DFT results

Rb2HgGeSe4 [I-4] by HSE06 → formation enthalpy -0.79 eV atom⁻¹
PdNi$_{5}$ [P$\bar{3}$m1, #164], Pt$_\text{Ni}$ defect (site 3 of 3), dopant: Pt, 5% by HISS (remark: doubtful: the cell isn't fully relaxed) → near-Fermi-level density of states (DOS, window half-width ≈ 0.4 eV) 0.253 states/eV per atom, spin polarization near E$_{F}$ -11.13 %, total spin moment per cell 20.8 μB, highest spin moment of any atom 1.609 μB
Zr2AgSe4 [I41/amd] by GFN1-xTB (tight binding) → near-Fermi-level density of states (DOS, window half-width ≈ 0.4 eV) 1.938 states/eV per atom
GaAl$_{2}$N$_{2}$As [P1, #1] by TM → near-Fermi-level density of states (DOS, window half-width ≈ 0.4 eV) 0.057 states/eV per atom
Ba4CaAg [P4/mmm], (110) surface, 8.7 Å film by r2SCAN+SOC → workfunction 2.30 eV
Rh$_{2}$Ga$_{2}$Ge [P$\bar{3}$m1, #164], Si$_\text{Ga}$ defect, 1/12 substitution by HSE06 → near-Fermi-level density of states (DOS, window half-width ≈ 0.4 eV) 0.327 states/eV per atom
ScRhAu$_{2}$ [P4/mmm, #123], Zr$_\text{Sc}$ defect, 1/8 substitution by HSE06 → near-Fermi-level density of states (DOS, window half-width ≈ 0.4 eV) 0.181 states/eV per atom
Au$_{7}$Al$_{3}$ [P6$_{3}$mc, #186], Hg$_\text{Al}$ defect, 1/12 substitution by optPBE-vdW (remark: doubtful: it includes the strain energy of another functional's geometry) → ΔE$_{sub}$ 1.41 eV